Calculated properties

Formula & Symmetry & Case & Functional & Remark & Result \\
\hline
Zr$_{4}$Se$_{5}$S$_{3}$ & Pm, #6 & - & r2SCAN+D3(BJ) & - & G$_{VRH}$ 19.75 GPa; isotropic Young's modulus in the Voigt–Reuss–Hill (VRH) scheme 49.66 GPa; isotropic Poisson ratio (VRH) 0.258 \\
SrPbCl6 & R-3m & - & HSE06+D3 & - & atomic volume 35 Å3/atom \\
Nb5V2 & I4/mmm & -2.4% biaxial strain in the (001) plane & DFT-r2SCAN & - & strain energy 17.06 meV atom⁻¹; avg. in-plane stress (+ = tension) -6.642 GPa \\
monoclinic KO3Cl & P21/m & - & DFT-PBEsol & doubtful & min. optical phonon freq. at Γ (imag. as negative) 53.28 cm^-1 \\
Ni$_{2}$CoNb$_{2}$Si$_{4}$ & P3m1, #156 & - & PET-OMat-S (machine-learned potential) & - & K$_{0}$ 155 GPa \\
Pd9Ni2Au & P4/mmm & at 6 GPa & DFT (LDA) & - & mean density of states in a window of roughly ±0.4 eV centred on E$_{F}$ 1.506 states/eV per atom; degree of spin polarisation around E$_{F}$ -27.53 %; largest on-site spin moment 0.777 μB \\
cubic perovskite NbBaO$_{3}$ & Pm$\bar{3}$m, #221 & under 2 GPa & vdW-DF2 & - & mean density of states in a window of roughly ±0.2 eV centred on E$_{F}$ 0.289 states/eV per atom; G$_{VRH}$ 88.59 GPa; isotropic Young's modulus in the Voigt–Reuss–Hill (VRH) scheme 225.1 GPa; C11 297.6 GPa; C12 96.36 GPa; C44 81.35 GPa \\
Ga$_{5}$N$_{4}$P & R3m, #160 & - & DFT-r2SCAN & - & atomic volume 13 Å3/atom \\
PSF3 & Pmn21 & at 4 GPa & HSE06+D3 & - & computed E$_{g}$ (direct) 6.260 eV; harmonic mean of the directional hole effective masses 1.505 m₀ \\
MoV$_{2}$O$_{6}$ & P$\bar{3}$1m, #162 & - & MS-PBEl & - & mean density of states in a window of roughly ±0.2 eV centred on E$_{F}$ 0.249 states/eV per atom; degree of spin polarisation around E$_{F}$ 100 %; largest on-site spin moment 1.477 μB \\
NiPd$_{4}$ & R$\bar{3}$m, #166 & AFM stacking of FM (0001) layers & DFT-PBEsol & - & mean density of states in a window of roughly ±0.4 eV centred on E$_{F}$ 1.571 states/eV per atom; largest on-site spin moment 0.877 μB; E − E(FM start) 10.41 meV per Ni atom \\
Al$_{2}$Ga$_{3}$P$_{4}$Sb & Imm2, #44 & ε$_{biax}$ = +3% in the (001) plane & DFT-HSE06 & - & computed electronic band gap 1.5 eV \\
VTiO$_{4}$ & I4$_{1}$md, #109 & ε = +2% along [100], all other strain components zero & DFT-r2SCAN & doubtful: the reference from which the result counts may be unsound & strain energy 4.093 meV atom⁻¹ \\
AlCd$_{2}$NS$_{2}$ & Cmc2$_{1}$, #36 & - & PET-MAD-S 1.6 (machine-learned potential) & - & atomic volume 19 Å3/atom \\
C$_{16}$H$_{14}$IN$_{3}$S$_{2}$ & P1, #1 & under 3 GPa & HSE06+D3(BJ) & doubtful & harmonic mean of the directional hole effective masses 6.685 m₀ \\
Bi$_{2}$SnMg & P4/mmm, #123 & - & DFT-PBEsol & - & mean density of states in a window of roughly ±0.2 eV centred on E$_{F}$ 0.519 states/eV per atom; Fermi velocity averaged over the Fermi surface 9.221 10⁵ m/s \\
2H-VTe$_{2}$ & - & - & DFT-HSE06 & doubtful: it includes the strain energy of another functional's geometry & energy difference ΔE with respect to the octahedral 1T phase 78.52 meV atom⁻¹ \\
LiIrS2 & P-3m1 & - & GW (G0W0 from HSE06) & - & computed E$_{g}$ (direct) 2.506 eV \\
CClN & Pmmn, #59 & under 1.5 GPa & PET-OMat-S+D3(BJ) (machine-learned potential) & - & min. optical phonon freq. at Γ (imag. as negative) 79.06 cm^-1 \\
Cd$_{5}$Sr & F$\bar{4}$3m, #216 & - & DFT (LDA) & - & mean density of states in a window of roughly ±0.2 eV centred on E$_{F}$ 0.407 states/eV per atom; C11 52.06 GPa; C12 72.66 GPa; C44 18.72 GPa \\
Hf2Ti2MoIr3 & I-4m2 & -0.5% biaxial strain in the (001) plane & PET-MAD-S 1.6 (machine-learned potential) & - & strain energy 0.751 meV atom⁻¹; avg. in-plane stress (+ = tension) -1.467 GPa \\
Cr$_{3}$Ge & Pm$\bar{3}$n, #223 & - & SCAN & - & mean density of states in a window of roughly ±0.2 eV centred on E$_{F}$ 0.701 states/eV per atom \\
WSe$_{2}$ & Pa$\bar{3}$, #205 & under 8 GPa & DFT (LDA) & doubtful: it includes the strain energy of another functional's geometry & H − H(P$\bar{6}$m2) 533.5 meV atom⁻¹ \\
Ga$_{2}$AuRh$_{2}$MnTi$_{2}$ & P$\bar{4}$m2, #115 & fixed Ti$_{2}$MnRh$_{2}$CuGa$_{2}$ cell & DFT-r2SCAN & - & K$_{0}$ 250 GPa \\